1. AlGa2In2As2P3 (#8): r2SCAN meta-GGA volume per atom 23.3 A^3/atom
2. Sn5SSe2Te2 (#166): r2SCAN meta-GGA volume per atom 28.5 A^3/atom
3. AlIn5P4As2 (#156), +1.6% isotropic strain within the (0001) plane: HSE06 hybrid DFT lowest ω_opt(Γ) (< 0 if imaginary) 34.41 cm^-1
4. La2CN2O2 (#164): DD-PBE0 theoretical energy gap 5.83 eV
5. AlYO2S (#99): DFT (PBEsol) ε_s 10.7
6. Sn2Pb2SeTe3 (#160), +1% isotropic strain within the (0001) plane: MACE-MPA-0 (machine-learned potential) volume per atom 33.1 A^3/atom
7. IrCdNaH6 (#216), at 5 GPa: r2SCAN meta-GGA volume per atom 8.7 A^3/atom
8. K2PbZnF6 (Fm-3m): LAK (remark: doubtful: it includes the strain energy of another functional's geometry) enthalpy of formation -2.88 eV/atom
9. Bi2Ni2LaBa (#164): HSE06 hybrid DFT volume per atom 27.2 A^3/atom
10. Ag2PtPdSr2Ge4 (#21): MACE-MPA-0 (machine-learned potential) enthalpy of formation -0.52 eV/atom
11. WC-type RuB, +1% isotropic strain within the (10-10) plane: HSE06 hybrid DFT volume per atom 10.0 A^3/atom
12. CuCaN (#131): DFT (PBEsol) theoretical smallest valence-to-conduction band gap at the same k-point 0.227 eV
13. Hg3CdSnS5 (#160): DFT-LDA theoretical smallest valence-to-conduction band gap at the same k-point 0.292 eV
14. Al3Ir3TiHf2Mg3 (#44): DFT (PBEsol) enthalpy of formation -0.62 eV/atom
15. B7NP6 (#119): DFT (PBEsol) theoretical smallest valence-to-conduction band gap at the same k-point 0.407 eV
16. Cd3Mg2SeTe4 (#160): PET-MAD-S 1.6 (machine-learned potential) incompressibility 38 GPa
17. SrV2O6 (C2/m): DD-r2SCANH theoretical energy gap 4.73 eV
18. SnCu2MgTe4 (#111): PET-OMat-S (machine-learned potential) (remark: metallic, and in good metals electrons carry most of the heat; the lattice part leaves out scattering by electrons, so may be too high) lowest ω_opt(Γ) (< 0 if imaginary) 41.92 cm^-1, average lattice thermal conductivity at 300 K 5.271 W/mK, 300 K lattice thermal conductivity (LTC) transverse to the c axis 5.506 W/mK, lattice contribution to the c-axis thermal conductivity at 300 K 4.802 W/mK, directionally averaged lattice thermal conductivity at 300 K without isotope scattering 5.360 W/mK
19. BeBaSbH (#156): HSE06 hybrid DFT theoretical smallest valence-to-conduction band gap at the same k-point 2.684 eV
20. Zn2NiAg (#123): DFT (PBEsol) lowest ω_opt(Γ) (< 0 if imaginary) 113.5 cm^-1, phonon contribution to the basal-plane electrical resistivity at 300 K 8.151 micro-ohm cm, c-axis ρ_e-ph at 300 K 6.339 micro-ohm cm, electron-phonon coupling constant λ 0.301, electron mean free path at 300 K 12.29 nm
21. CdSnS2 (C2/m), +2.4% biaxial strain in the (001) plane: DFT (PBEsol) strain energy E_s 8.619 meV atom⁻¹, mean in-plane stress (negative in compression) 2.587 GPa
22. SnCu2Ba (#166): SevenNet-0 (machine-learned potential) incompressibility 47 GPa
23. RhIrMg4Ge2 (#187): r2SCAN meta-GGA (remark: doubtful) c-axis ρ_e-ph at 300 K 173.7 micro-ohm cm
24. ReIr5 (Cmmm), +3% biaxial strain in the (001) plane: PET-OMAD-S (machine-learned potential) volume per atom 14.6 A^3/atom
25. Co2ZrP2 (#164): DFT-LDA (remark: doubtful: it includes the strain energy of another functional's geometry) enthalpy of formation -1.08 eV/atom
26. InGa3AsBi3 (#38), +1% isotropic strain within the (001) plane: r2SCAN meta-GGA longest Ga–neighbour distance in the first coordination sphere 2.798 angstrom, out-of-plane strain normal to (001) -1.081 %
27. Au2PdLa (#160): SevenNet-l3i5 (machine-learned potential) (remark: without LO-TO splitting) highest Γ-point phonon frequency 133 cm^-1
28. Ti2NiB2 (Cmmm): SevenNet-0 (machine-learned potential) enthalpy of formation -0.83 eV/atom
29. GeMo2SiSb2 (#115): WC density of states within about 0.2 eV of the Fermi energy 0.749 states/eV per atom
30. Sn2Ge3S2Te3 (#8), -1% [100] uniaxial strain: DFT (PBEsol) (remark: without LO-TO splitting) highest Γ-point phonon frequency 230 cm^-1
31. Mg5Cd2Te7 (#160): DFT (PBEsol) (remark: without LO-TO splitting) highest Γ-point phonon frequency 278 cm^-1
32. NbW3C4 (#38): HSE06 hybrid DFT volume per atom 10.5 A^3/atom